Calculated properties

crystal & space group & system & functional & remark & shortest Mo–As separation, defect charge 0 [Å] & Mo dopant offset from the lattice site at q = 0 [Å] \\
\hline
Ga7AlAs8 & F-43m & Mo on Ga's site, an ordered alloy, on the 4a site with 4 As neighbours at a mean 2.46 Å & DFT-r2SCAN & this charge state isn't settled & 2.49 & 0.05 \\